1. β-Ga₂O₃ (C2/m, #12), interstitial carbon, spin-polarized, total moment 0 μB at charge state +2 and 1 μB at charge state +1: DFT-HSE06 (remark: one charge is never the lowest (negative U); such values missed their lab check) relaxation energy (charge +2, from the geometry of charge +1) 1.49 eV, Huang Rhys factor (charge +2, from the geometry of charge +1) 33, effective phonon energy (charge +2, along the +2/+1 configuration coordinate) 41 meV, effective phonon energy (charge +1, along the +2/+1 configuration coordinate) 42 meV